DFT results

With DFT-r2SCAN, we obtain for an O atom (bonded to 1 In and 3 Zn; 3.16 Å from the defect) at interstitial H (charge +1; as a hydroxyl; nearest metals Zn at 2.5 Å, Zn at 2.5 Å, Zn at 2.5 Å, Zn at 2.6 Å and Zn at 2.7 Å) in amorphous indium-zinc oxide (1:5 In:Zn) (remark: such values missed their lab check; a learned potential made the glass) a quadrupole coupling C_Q of ¹⁷O of -2.01 MHz and a field-gradient asymmetry η of 0.32.